DFT results

Within r²SCAN, Yb2Au3In5 (space group Cmc21) is found to have a density of states at the Fermi level of 0.62 per eV per atom.

NbVMn₂ (space group Pmma, No. 51) was studied in r²SCAN, where its density of states at the Fermi level equals 0.69 per eV per atom.